DFT results

r²SCAN run on YBiO3 (0001) (space group R-3, no. 148), 14.8 Å film finished: specific surface energy = 1.21 J/m^2
r2SCAN+SOC run on PtAg3 (010) (space group C2/m, no. 12), 4.2 Å film finished: E_vac − E_F = 4.39 eV
HSE06 run on MgZr3N (space group Pm-3m, no. 221), arsenic substituting for nitrogen, 1 in 8 finished: density of electronic states g(E) within roughly 0.4 eV on either side of the Fermi level = 0.456 states/eV per atom
WC run on strontium nitride hydride (space group R-3m, no. 166) (remark: doubtful: it includes the strain energy of another functional's geometry) finished: enthalpy of formation = -0.72 eV atom⁻¹
r²SCAN run on Ca2AlSi (space group Amm2, no. 38) finished: unit cell dimension a = 4.130 Å, b-axis length = 4.501 Å, cell parameter along the c axis = 11.20 Å, crystallographic density D_x = 2.158 g/cc, mean nearest-neighbour (NN) spacing = 2.853 Å, closest atom–atom distance = 2.536 Å
r²SCAN run on MgSiO3 post-perovskite (space group Cmcm), (110) surface, 10.3 Å film finished: ionisation energy = 6.28 eV
PBEsol+DMFT run on MgRuO4 (space group P21/c), (001) surface, 7.5 Å film finished: largest long-lived d-shell local moment in the paramagnetic state = 1.228 Bohr magnetons, largest instantaneous d-electron local moment = 1.972 Bohr magnetons
revTPSS run on InAl5P6 (space group C222, no. 21), neutral aluminum vacancy (site 3 of 3), 24-atom cell finished: total spin magnetic moment of the cell = 0.976 Bohr magnetons, maximum spin magnetic moment on a single atom = 0.141 Bohr magnetons
HSE06 run on Ba2SrFeO6 (space group I4/m) finished: magnetization M = 0.40 μB per atom
BEEF-vdW run on Ag2CuSiS4 (space group I-4), In substituting for Si, 1 in 4 finished: energy of substitution = 1.32 eV
OFR2 run on Nb2WMo (space group P4/mmm, no. 123), neutral niobium-on-tungsten antisite, 32-atom cell finished: density of electronic states g(E) within roughly 0.4 eV on either side of the Fermi level = 0.727 states/eV per atom
EAM (force field) run on MgZr2Ti (space group P4/mmm) finished: isotropic shear modulus μ (Hill approximation) = 32.83 GPa, Young's modulus (Voigt–Reuss–Hill average) = 88.94 GPa, elastic modulus C11 = 167.6 GPa, elastic modulus C12 = 54.21 GPa, elastic modulus C13 = 87.33 GPa, elastic modulus C33 = 124.5 GPa
HISS run on CoCu3Al6 (space group P3m1), (11-20) surface, 6.1 Å film finished: E_vac − E_F = 4.64 eV
r²SCAN run on LaAuSn (110) (space group F-43m, no. 216), 9.7 Å film finished: mean nearest-neighbour (NN) spacing = 2.909 Å, geometric slab thickness excluding atomic radii = 7.516 Å, closest atom–atom distance = 2.858 Å
HSE06 run on Ti2ZnSb3 (space group P-4m2, no. 115), cadmium substituting for zinc, 1 in 4 finished: density of electronic states g(E) within roughly 0.4 eV on either side of the Fermi level = 0.477 states/eV per atom
PBEsol run on Li2PbGeS3Se (010) (space group Cm, no. 8), 18.4 Å film finished: mean nearest-neighbour (NN) spacing = 2.374 Å, geometric slab thickness excluding atomic radii = 17.28 Å, closest atom–atom distance = 2.206 Å
r2SCAN+SOC run on HfZrB4 (space group P6/mmm), (11-20) surface, 7.9 Å film finished: E_vac − E_F = 4.15 eV
r2SCAN-L run on CaZn3Ge2 (space group C2/m, no. 12) finished: density of electronic states g(E) within roughly 0.4 eV on either side of the Fermi level = 0.218 states/eV per atom
vdW-DF-cx run on Mg2AuAg (110) (space group Fm-3m, no. 225), 13.9 Å film finished: E_vac − E_F = 4.18 eV
r²SCAN run on AgIn2AsSe2 (100) (space group I-4m2, no. 119), 8.5 Å film (remark: doubtful: the gap is so narrow that the bands may be crossed or inverted) finished: theoretical energy band gap = 0.04 eV
r²SCAN run on Zr2CoGe (space group Pmc21, no. 26) finished: unit cell dimension a = 3.832 Å, b-axis length = 5.376 Å, cell parameter along the c axis = 6.868 Å, crystallographic density D_x = 7.370 g/cc, mean nearest-neighbour (NN) spacing = 2.578 Å, average distance between Zr and its 7 nearest neighbours = 2.787 Å
PBEsol run on In3GaAs4 (space group P3m1, no. 156), tin substituting for gallium, 1 in 4 finished: theoretical gap between the highest occupied and lowest unoccupied levels = 0.000 eV
HSE06 run on KAgF6 (space group R-3m), (11-20) surface, 3.8 Å film finished: ionisation energy = 11.24 eV
PBEsol run on Y2Pt3PdCd2 (space group Cm, no. 8) finished: average volume per atom = 19.5 Å³/atom
PBEsol run on NbMo5Pt2 (space group P-4m2), Pd substituting for Pt, 1 in 8 finished: energy of substitution = 0.77 eV
HSE06 run on inverse trirutile Cr2WO6 (100), 4.6 Å film (remark: not the ground state) finished: specific surface energy = 1.30 J/m^2
LDA run on ZnAl5S8 (space group F-43m, no. 216), chlorine substituting for sulfur (next to 3 Al and 1 Zn), 1 in 32 (remark: doubtful: it includes the strain energy of another functional's geometry) finished: energy of substitution = 0.65 eV
LDA run on HfSnS4 (space group P21/m, no. 11), 2D slab, 1 layer finished: conduction band minimum below the vacuum level = 5.51 eV
HISS run on Mg3VRh4 (10-10) (space group R-3m, no. 166), 3.7 Å film finished: E_vac − E_F = 3.95 eV
HSE06 run on Ti5In2Bi (100) (space group I4/mmm, no. 139), 8.4 Å film finished: theoretical energy band gap = 0.00 eV
r2SCAN+D3(BJ)-ATM run on Nb2WVS8 (space group Pmm2) finished: density of electronic states g(E) within roughly 0.4 eV on either side of the Fermi level = 0.317 states/eV per atom, maximum spin magnetic moment on a single atom = 1.226 Bohr magnetons
PBEsol run on LuLaO2 (space group R-3m, no. 166) finished: average volume per atom = 14.5 Å³/atom